Calculated properties

H_i near SiO₂/4H-SiC on the polar (0001) and (0001̄) faces (model 3), 5.0 Å past interface 1 into amorphous SiO₂ on the 4H-SiC(0001) Si face, bonds to 1 O when charged +1, to 1 Si when charged -1 by HSE (remark: one site in one model) -> spin-only total magnetic moment of the supercell, charge state +1 0.00 μB, nearest-neighbour distance of the H atom (H–O), q = +1 0.993 angstrom, net atomic charge on the H atom from IAO population analysis, charge state +1 0.43 e
an adatom of K on free-standing monolayer 1T-SnSe2 by HSE (remark: such sites, shapes and spins missed their lab check) -> μ_spin, net, at charge +1 0.0 μB, shortest K–Se bond length, charge state +1 3.36 angstrom, height of the K atom above the outermost atomic plane (q = +1) 2.53 angstrom, Bader partial charge on the K atom, cell charge +1 0.91 e
oxygen vacancy near the a-Y₂O₃/a-SiO₂ interface, layer: amorphous Y₂O₃, distance from interface 1: 3.7 Å, bonded atoms: 3 Y by HSE (remark: one site in one model) -> spin-only total magnetic moment of the supercell, charge state 0 0.00 μB, d(Y–Y), shortest across the vacancy in the 0 charge state 3.66 angstrom
C_O + H near the interface of amorphous HfO₂ on amorphous InGa₃Zn₂O₈, distance from interface 2 into the amorphous InGa₃Zn₂O₈: 6.8 Å by HSE (remark: one site in one model) -> spin-only total magnetic moment of the supercell, charge state +1 0.00 μB
oxygen vacancy with an added fluorine atom near the interface of orthorhombic Hf₀.₅Zr₀.₅O₂(100) deposited on amorphous SiO₂, 1.8 Å from interface 1, on the orthorhombic Hf₀.₅Zr₀.₅O₂ side by HSE (remark: one site in one model) -> spin-only total magnetic moment of the supercell, charge state +1 0.00 μB, nearest-neighbour distance of the F atom (F–Hf), q = +1 2.119 angstrom, net atomic charge on the F atom from IAO population analysis, charge state +1 -0.50 e
interstitial H near the interface of amorphous SiO2 on monolayer MoS2, 0.4 Å into the monolayer MoS2 from interface 2, bonded to 1 O at charge +1, bonded to 1 S at charge -1 by HSE06+D3(BJ) (remark: one site in one model) -> spin-only total magnetic moment of the supercell, charge state +1 0.00 μB, nearest-neighbour distance of the H atom (H–O), q = +1 1.004 angstrom, net atomic charge on the H atom from IAO population analysis, charge state +1 0.39 e
N_O + H near the interface of amorphous HfO₂ on amorphous In₂O₃, distance from interface 1 into the amorphous In₂O₃: 2.3 Å by HSE (remark: one site in one model) -> spin-only total magnetic moment of the supercell, charge state +2 0.00 μB
single H atom on freestanding 1L h-BN with one V_B defect, at the maximum of the minimum-energy path through the sheet by r2SCAN+rVV10 (remark: the top is no saddle, but the path's highest minimum) -> net spin moment 0.00 μB, μ_anti,max (PAW sphere) 0.60 μB, largest local magnetic moment (magnitude, within the PAW sphere) 0.60 μB